First-principles data

* B2GeMn5 (space group Fmmm): PBEsol density of states within about 0.4 eV of the Fermi energy 0.862 states/eV per atom, spin polarization near E_F 17.70 %, maximum local spin moment 1.591 Bohr magnetons
* Ag4GaZn8 (space group Pmm2), point defect Cd_Ag (site 3 of 4), x_Cd = 25%: SG4 density of states within about 0.4 eV of the Fermi energy 0.269 states/eV per atom
* C3GeSi3Sn (space group P1), point defect V_Si^0 (site 6 of 6), periodic cell with 32 atoms: r2SCAN+SOC density of states within about 0.4 eV of the Fermi energy 0.174 states/eV per atom
* Ge3Sn2 (space group C2/m), point defect Sb_Ge (site 2 of 3), sublattice concentration 1/18: r2SCAN density of states within about 0.4 eV of the Fermi energy 0.171 states/eV per atom
* AlB2-type yttrium diboride (space group P6/mmm), point defect Gd_Y, sublattice concentration 1/18: HSEsol density of states within about 0.4 eV of the Fermi energy 0.250 states/eV per atom, spin polarization near E_F 0.00 %, total spin magnetic moment of the cell 7.412 Bohr magnetons, maximum local spin moment 7.077 Bohr magnetons
* Hf2S10TiV2 (space group P-3m1), point defect Bi_V, sublattice concentration 1/6: r2SCAN+rVV10 (remark: doubtful: the cells may differ in a second way, such as a distortion that only some of them made, so their differences needn't come from the stated change) density of states within about 0.4 eV of the Fermi energy 0.265 states/eV per atom, spin polarization near E_F 74.21 %, maximum local spin moment 1.385 Bohr magnetons
* Fe5Hf (space group F-43m), point defect C_i^0, periodic cell with 24 atoms: r2SCAN density of states within about 0.4 eV of the Fermi energy 0.473 states/eV per atom, spin polarization near E_F -21.50 %, total spin magnetic moment of the cell 47.09 Bohr magnetons, maximum local spin moment 3.110 Bohr magnetons
* CaRu4Sn6 (space group I-42m), point defect Ga_Sn (site 1 of 2), sublattice concentration 1/18: PBEsol density of states within about 0.4 eV of the Fermi energy 0.762 states/eV per atom